compound, symmetry, lab value, method, result
Ge3 Pd6 Sr2, P-62m, -, DFT-r2SCAN, "free-carrier plasma energy without interband screening 3.42 eV; minimum principal-axis bare plasma energy ħω_p,min 3.06 eV; ħω of the lowest plasmon 12.21 eV; −ε′/ε″ (633 nm) 0.07; total solar absorptance of an opaque surface 42 %; visible light transmittance of a 10 nm film 26 %"
B7 La2 Re3, Pcca, -, DFT-r2SCAN, mean Bader effective charge QB of La 1.53 e; mean Bader effective charge QB of Re 0.23 e; mean Bader effective charge QB of B -0.54 e
Fe1 Mn1 Zr2, P4/mmm, -, DFT-r2SCAN, interband part of Im ε(ω) at a photon energy of 0.5 eV 51; interband part of Im ε(ω) at a photon energy of 0.75 eV 31; interband part of Im ε(ω) at a photon energy of 1 eV 14; interband part of Im ε(ω) at a photon energy of 1.25 eV 14; interband part of Im ε(ω) at a photon energy of 1.5 eV 14; interband part of Im ε(ω) at a photon energy of 2 eV 12
ZrO2, C2/m, "ZrO2 (P21/c): cohesive energy = 7.59 eV per atom (atomization enthalpy at 298 K, from measured heats, thermochemical cycle); ZrO2 (phase not stated): density = 5.9 g/cm³", DFT-r2SCAN, E above hull 128 meV/atom; energy of cohesion 7.40 eV atom⁻¹; crystallographic density Dx 4.58 g/cc
Cs1 I4 K2 Tl1, P2/m, -, r²SCAN shifted to the HSE06 gap+SOC, static refractive index n(0) 1.87; electronic part of the relative permittivity (εel) 3.51; 589 nm refractive index 1.95; optical birefringence (λ → ∞) 0.023; optical birefringence at 589 nm 0.030; νd 16
NiPtBi4, P2/m, -, r²SCAN+rVV10, ρλ figure of merit along the worst transport axis 17.4 ×10⁻¹⁶ Ω m²
ordered Hf0.5Zr0.5PdAgIn, P-4m2, -, DFT-r2SCAN, optical absorption per unit volume of a small spherical particle in water between 400 and 700 nm 15 μm²/μm³; optical absorption per unit volume of a small spherical particle in water between 700 and 1350 nm 5.8 μm²/μm³
Ru5InSi4, P4/mmm, -, DFT-r2SCAN, Re(ε) at 633 nm 5.7; dielectric loss factor ε″ at 633 nm wavelength 14
Al4 Ga5 Zn2, P-1, -, DFT-r2SCAN, volume per atom 16.3 A^3/atom
Al4 Au4 Ba1, P42/nmc, -, DFT-r2SCAN, ⟨V_Bader⟩(Ba) 25.5 Å3; ⟨V_Bader⟩(Au) 30.4 Å3; ⟨V_Bader⟩(Al) 9.2 Å3
C3 Ta4, R3m, -, DFT-r2SCAN, interband part of Im ε(ω) at a photon energy of 0.5 eV 53; interband part of Im ε(ω) at a photon energy of 0.75 eV 69; interband part of Im ε(ω) at a photon energy of 1 eV 37; interband part of Im ε(ω) at a photon energy of 1.25 eV 35; interband part of Im ε(ω) at a photon energy of 1.5 eV 30; interband part of Im ε(ω) at a photon energy of 2 eV 24
O6 Pt1 Ru1 Sr2, C2/m, -, DFT-r2SCAN, largest local spin moment inside an integration sphere 1.27 μB